Calculated properties

At the r²SCAN+rVV10 level, the neutral Te vacancy in barium bismuth telluride (Ba9Bi2Te6) (Cmcm) shows a M_tot(with vacancy) − M_tot(pristine) of 0.97 μ_B. According to r²SCAN+rVV10, the (13-1) face of MgZnP2Se6 (P2_1) has an E_surf of 0.3 J/m^2. According to r²SCAN+rVV10, cadmium tin telluride (Cd3SnTe5) (P1) has a calculated density of 5.80 g/cm^3, a ΔE vs. competing phases of 29 meV/atom and a cohesive energy of the solid of 2.60 eV/atom. At the r²SCAN+rVV10 level, Sn3Ge(HPO3)4 (P1) shows a self-trapping energy E_ST of a hole of 0.30 eV and a separation between the STH level and the top of the valence band of 1.08 eV. At the r²SCAN+U level, strontium calcium manganese oxide (SrCa3Mn8O16) (Pm) shows a r2SCAN+U full-QHA orientation-averaged linear expansion coefficient α_L(300 K) of 11.9 ppm/K and a percentage of the positive CTE contribution offset by negative-Grüneisen modes at 300 K (r2SCAN+U) of 0.00 %. At the r²SCAN level, Al8B4C3 (R-3c) shows an incompressibility of 159 GPa. At the r²SCAN level, lead titanium oxide (Pb2Ti3O8) (Pbam) shows an incompressibility of 25 GPa. At the r²SCAN+rVV10 level, silver copper vanadium telluride (AgCu2VTe4) (P-42m) shows a V/N of 27 A^3/atom. At the RPBE level, the (102) surface of MoGeSi (Pnma) (slab: large) shows a RPBE adsorption energy of H of -0.13 eV, a RPBE adsorption energy of N of -0.44 eV and a difference in energy of adsorption (H minus N) at the GGA-RPBE level of 0.31 eV. At the r²SCAN level, Ag4Ir6O19 (I23) (remark: the magnetic order is undecided) shows a largest local moment of 0.25 μ_B, a μ_0M_s of 0.00 T, an abs((N_↑ − N_↓)/(N_↑ + N_↓)) at E_F of 18 % and a lowest energy among non-FM spin configurations, referenced to FM of -9 meV per magnetic atom. According to r²SCAN+U, the (100) surface of NiSb2O6 (P42/mnm) has an E_surf of 1.5 J/m^2. At the r²SCAN level, the Ni-Ga compound NiGa2 (Fm-3m) shows a calculated density of 7.39 g/cm^3, a ΔE vs. competing phases of 47 meV/atom, a cohesive energy of the solid of 3.76 eV/atom and a N(E_F) of 0.39 per eV per atom. According to r²SCAN+rVV10, K6MnSb5S12 (C2) has an incompressibility of 20 GPa. According to r²SCAN, mercury aluminum sulfide (HgAl2S3) (P-3m1) has a V/N of 22 A^3/atom. According to DD-r²SCANH with spin-orbit coupling, strontium magnesium telluride (SrMgTe2) (I4/mcm) has a calculated bandgap energy of 2.4 eV. At the HSE level, Rb2PdH4 (P42/mnm) shows a calculated lowest direct bandgap of 4.33 eV and a calculated E_gap with SO coupling of 4.29 eV. At the r²SCAN level, the (100) face of indium gallium oxide (In4Ga2O9) (C2/m) shows an E_surf of 0.6 J/m^2. According to r²SCAN, In2BP3O12 (P63/m) has a calculated lowest direct bandgap of 4.86 eV. At the the study of doping limits (r²SCAN+rVV10, against HSE06's band edges) level, In3AlSb2As2 (P222_1) shows a p-type Fermi-level pinning energy above the valence-band maximum of -0.47 eV and an upper limit of the Fermi level under n-type doping, measured down from the CBM of -0.52 eV. At the r²SCAN level, cadmium beryllium oxide (CdBeO2) (I-42d) shows an E_f of -2.0 eV/atom. At the r²SCAN+rVV10 level, Ba2SrLa5Ir2Ga10 (R-3m) shows a V/N of 28 A^3/atom. According to r²SCAN, In2SiF6 (C2/m) has a dominant facet family's share of the equilibrium crystal shape (ECS) area of 49 %, a flatness of the equilibrium crystal shape of 1.93, a crystal elongation from the Wulff construction of 1.26 and a nanoparticle formation energy (size 5 nm) of -2.735 eV/atom. At the r²SCAN level, Ta4Al4Si2C9 (P-3m1) shows an E_f of -0.4 eV/atom. According to r²SCAN, titanium oxide (Ti8O15) (P-1) has an incompressibility of 203 GPa.